Computed values

Calculations on CaIrZn (space group No. 12) with r2SCAN yield an average Bader charge of Ca of 1.39 e, an average Bader charge of Ir of -1.39 e and an average Bader charge of Zn of 0.00 e.
With r2SCAN, we obtain for LaMgB (space group No. 63) an average Bader charge of La of 1.07 e, an average Bader charge of Mg of -0.26 e and an average Bader charge of B of -0.82 e.
With r2SCAN, we obtain for Au7Zn2Ga2 (space group No. 12) an average Bader charge of Au of -0.33 e, an average Bader charge of Zn of 0.63 e and an average Bader charge of Ga of 0.51 e.
Calculations on K2AgPuCl8 (space group No. 2) with r²SCAN+U yield an average Bader charge of K of 0.88 e, an average Bader charge of Ag of 0.85 e, an average Bader charge of Pu of 2.30 e and an average Bader charge of Cl of -0.61 e.
Calculations on Sr3Ga2SnSi (space group No. 44) with r2SCAN yield an average Bader charge of Sr of 1.34 e, an average Bader charge of Ga of -0.61 e, an average Bader charge of Sn of -1.37 e and an average Bader charge of Si of -1.43 e.
Calculations on Ag5Te3 (space group No. 140) with r²SCAN+rVV10 yield an average Bader charge of Ag of 0.13 e and an average Bader charge of Te of -0.22 e.
With r2SCAN, we obtain for KPtUS3 (space group No. 63) an average Bader charge of K of 0.84 e, an average Bader charge of Pt of -0.17 e, an average Bader charge of U of 2.04 e and an average Bader charge of S of -0.90 e.
Calculations on PdC10N2H10Cl6 (space group P-1) with r²SCAN+rVV10 yield an average Bader charge of N of -1.36 e, an average Bader charge of H of 0.23 e, an average Bader charge of Pd of 0.66 e, an average Bader charge of C of 0.24 e and an average Bader charge of Cl of -0.44 e.
Calculations on Cd2As2PI (space group No. 15) with r²SCAN+rVV10 yield an average Bader charge of Cd of 0.66 e, an average Bader charge of As of -0.18 e, an average Bader charge of P of -0.42 e and an average Bader charge of I of -0.54 e.
Calculations on TiPd12Al3 (space group No. 123) with r2SCAN yield an average Bader charge of Ti of 1.60 e, an average Bader charge of Pd of -0.56 e and an average Bader charge of Al of 1.71 e.
With r2SCAN, we obtain for Sc10Ga3As3 (space group No. 189) an average Bader charge of Sc of 1.34 e, an average Bader charge of Ga of -2.28 e and an average Bader charge of As of -2.05 e.
Calculations on BaAu2Al2 (space group No. 139) with r2SCAN yield an average Bader charge of Ba of 1.30 e, an average Bader charge of Au of -1.72 e and an average Bader charge of Al of 1.07 e.
With r²SCAN+rVV10, we obtain for Ba8As4Br3Cl (space group No. 166) an average Bader charge of Ba of 1.36 e, an average Bader charge of As of -1.87 e, an average Bader charge of Br of -0.85 e and an average Bader charge of Cl of -0.88 e.
Calculations on Sr2CaSnS4 (space group P2/m) with r²SCAN+rVV10 yield an average Bader charge of Sr of 1.51 e, an average Bader charge of Ca of 1.53 e, an average Bader charge of Sn of 1.06 e and an average Bader charge of S of -1.40 e.
Calculations on Cr3P (space group No. 223) with r2SCAN yield an average Bader charge of Cr of 0.46 e and an average Bader charge of P of -1.39 e.
Calculations on K2CaPuO6 (space group No. 225) with r2SCAN yield an average Bader charge of K of 0.87 e, an average Bader charge of Ca of 1.61 e, an average Bader charge of Pu of 2.82 e and an average Bader charge of O of -1.03 e.